First-principles data

Task: estimate the DFT (r2SCAN) result for an In atom (bonded to 6 O; 3.40 Å from the defect) at interstitial H (charge -1; as a hydroxyl; nearest metals Zn at 2.3 Å, Ga at 2.3 Å, In at 2.6 Å, Ga at 2.7 Å and Ga at 3.2 Å) in InGaZnO4 (amorphous) (remark: not checked against measurements; a learned potential made the glass; it may ionize in a larger cell; metals trap two of the electrons, and in HSE06 such forms are almost never as stable as charge +1; includes a lasting rearrangement of the glass; without the cell's charged background, about 0.2 eV higher per unit of positive charge; with the core hole its sign may differ).
Answer: initial-state In 1s binding-energy shift (relative to its element's mean in the defect-free film) 0.26 eV and initial-state In 1s binding-energy shift (relative to the same atom without the defect) -0.17 eV

Task: estimate the DFT (r2SCAN) result for an In atom (bonded to 5 O; to 6 O without the defect; 2.07 Å from the defect) at an O vacancy (charge 0; the missing O was bonded to 4 In; nearest metals In at 1.6 Å, In at 2.1 Å, In at 2.1 Å and In at 2.7 Å) in In2O3 (amorphous) (remark: not checked against measurements; a learned potential made the glass; it may ionize in a larger cell; with the core hole its sign may differ).
Answer: initial-state In 1s binding-energy shift (relative to its element's mean in the defect-free film) 0.42 eV and initial-state In 1s binding-energy shift (relative to the same atom without the defect) 0.27 eV

Task: estimate the DFT (r2SCAN) result for an In atom (bonded to 5 O and 1 H; to 5 O without the defect; 2.12 Å from the defect) at interstitial H (charge -1; as H on metal; nearest metals In at 1.8 Å, In at 2.1 Å, Zn at 2.2 Å, Zn at 2.8 Å and Ga at 3.0 Å) in amorphous InGaZnO_x (In/Ga/Zn molar ratio 4/1/1) (remark: not checked against measurements; a learned potential made the glass; the structure isn't a minimum in HSE06; usually not the lowest form at this charge; without the cell's charged background, about 0.2 eV higher per unit of positive charge; with the core hole its sign may differ).
Answer: initial-state In 1s binding-energy shift (relative to its element's mean in the defect-free film) -0.15 eV and initial-state In 1s binding-energy shift (relative to the same atom without the defect) -0.13 eV

Q: What does DFT (r2SCAN) give for an In atom (bonded to 5 O; 3.08 Å from the defect) at interstitial H (charge -1; as a hydroxyl; nearest metals Ga at 2.4 Å, In at 2.8 Å, In at 3.0 Å, In at 3.1 Å and In at 3.1 Å) in amorphous InGaZnO_x (In/Ga/Zn molar ratio 10/1/1) (remark: not checked against measurements; a learned potential made the glass; metals trap two of the electrons, and in HSE06 such forms are almost never as stable as charge +1; includes a lasting rearrangement of the glass; without the cell's charged background, about 0.2 eV higher per unit of positive charge; with the core hole its sign may differ)?
A: The initial-state In 1s binding-energy shift (relative to its element's mean in the defect-free film) is 0.20 eV and the initial-state In 1s binding-energy shift (relative to the same atom without the defect) is -0.01 eV.

Task: estimate the DFT (r2SCAN) result for an In atom (bonded to 5 O; to 6 O without the defect; 2.58 Å from the defect) at interstitial H (charge -1; as a hydroxyl; nearest metals Zn at 2.4 Å, In at 2.6 Å, In at 2.6 Å, In at 3.0 Å and In at 3.0 Å) in amorphous In-Ga-Zn oxide (In:Ga:Zn = 4:2:3) (remark: not checked against measurements; a learned potential made the glass; it may ionize in a larger cell; metals trap two of the electrons, and in HSE06 such forms are almost never as stable as charge +1; includes a lasting rearrangement of the glass; without the cell's charged background, about 0.2 eV higher per unit of positive charge; with the core hole its sign may differ).
Answer: initial-state In 1s binding-energy shift (relative to its element's mean in the defect-free film) 0.31 eV and initial-state In 1s binding-energy shift (relative to the same atom without the defect) 0.08 eV